Computed values

the vapor-phase exchange reaction of Nb(CH<sub>3</sub>)<sub>3</sub>Cl<sub>2</sub> with SiH<sub>3</sub>N(CH<sub>3</sub>)<sub>2</sub> yielding Nb(N(CH<sub>3</sub>)<sub>2</sub>)(CH<sub>3</sub>)<sub>2</sub>Cl<sub>2</sub> and SiH<sub>3</sub>CH<sub>3</sub> was studied in ωB97X-D3(BJ), where its newly formed Nb–N bond distance in product 1 equals 1.90 Å, its Mayer bond order of the new Nb-N bond in the first product equals 1.18, its Hirshfeld charge of Nb in the first product equals 0.76 e, its new Si–C bond length in the second product equals 1.87 Å, its MBO(Si–C) for the new bond in the second product equals 1.10 and its Si Hirshfeld charge (product 2) equals 0.31 e.
the gas-phase protolysis Nb((CH3)3CN)(N(CH3)2)3 + (CH3)3CNH2 → Nb((CH3)3CNH)((CH3)3CN)(N(CH3)2)2 + HN(CH3)2 was studied in ωB97X-D3(BJ), where its internuclear separation of the reacting Nb–N bond in the first reactant equals 2.00 Å, its Mayer bond order in reactant 1 of the Nb–N bond involved in the reaction equals 0.85, its net charge on the Nb atom in reactant 1 by Hirshfeld partitioning equals 0.78 e, its bond distance d(H–N) (reactant 2, reacting bond) equals 1.02 Å and its Mayer bond order in reactant 2 of the H–N bond involved in the reaction equals 0.99.